Cs2P3Se6 [P21/c, no. 14]
functional: r2SCAN+rVV10
effective mass of electrons: 0.55 m₀

Ag4SrAs2 [R-3m, no. 166]
functional: DFT (r2SCAN)
ratio of absorption cross-section to particle volume for a small sphere suspended in water at wavelengths of 400 to 700 nm: 13 μm²/μm³
ratio of absorption cross-section to particle volume for a small sphere suspended in water at wavelengths of 700 to 1350 nm: 2.1 μm²/μm³